Computed values

PbCu(SO4)(OH)2 (space group P21/m)
functional: r²SCAN+rVV10
ΔH$_f$: -1.32 eV/atom

PuGe3 (space group Pm-3m)
functional: DFT-r2SCAN
net magnetic moment μ: 0.00 μB/atom

Cl6 K1 Ni1 Ru1 (space group P312, #149)
functional: r²SCAN+U+rVV10 shifted to the HSE06 gap
calculated absorption edge offset above E$_g$: 0.10 eV
direct absorption onset at α = 10 μm⁻¹: 3.78 eV
589 nm absorption coefficient due to k-conserving transitions: 0.00 per μm
limiting efficiency of a 0.5-micrometre-thick solar cell based on the direct absorption spectrum: 10.4 %

Ge1 Mn2 Mo1 N1 (space group P4/mmm, #123)
functional: DFT-r2SCAN
N(E$_F$): 0.55 per eV per atom

Na4 Sc3 Te8 U1 (space group R$\bar{3}$m, #166)
functional: r²SCAN+rVV10
ΔH$_f$: -1.33 eV/atom

Ga1 Hf4 N2 P1 (space group P$\bar{6}$m2, #187)
functional: DFT-r2SCAN
imaginary part of the dielectric constant due to interband transitions at 0.5 eV: 47
imaginary part of the dielectric constant due to interband transitions at 0.75 eV: 42
imaginary part of the dielectric constant due to interband transitions at 1 eV: 36
imaginary part of the dielectric constant due to interband transitions at 1.25 eV: 30
imaginary part of the dielectric constant due to interband transitions at 1.5 eV: 28
imaginary part of the dielectric constant due to interband transitions at 2 eV: 19

Ba1 Pd4 Si4 (space group I4/m, #87)
functional: DFT-r2SCAN
optical dielectric constant (real part, 633 nm): 17
imaginary part of the dielectric function at 633 nm: 19

I6 K3 Y1 (space group R$\bar{3}$, #148)
functional: r²SCAN+rVV10
average Bader charge of K: 0.84 e
average Bader charge of Y: 1.99 e
average Bader charge of I: -0.75 e

Al2 In2 Sr3 (space group C2/m, #12)
functional: DFT-r2SCAN
imaginary part of the dielectric constant due to interband transitions at 3 eV: 8.0
imaginary part of the dielectric constant due to interband transitions at 5 eV: 4.6

Ag1 In4 Sn1 (space group Fddd, #70)
functional: DFT-r2SCAN
ΔH$_f$: 0.06 eV/atom

half-Heusler HoNiSb
functional: DFT-r2SCAN
n-type DOS effective mass: 2.8 m_e
effective conduction band density of states (300 K): 1.1e+20 per cm³
splitting between the lowest and second-lowest conduction bands: 2.21 eV
effective mass of holes: 0.31 m_e
valence band DOS mass: 0.99 m_e
VB effective density of states at room temperature: 2.5e+19 per cm³

K2 O8 P2 Rb1 Tb1 (space group P$\bar{3}$m1, #164)
functional: DFT-HSE06
remark: 4f levels left out
calculated E$_{gap}$: 6.69 eV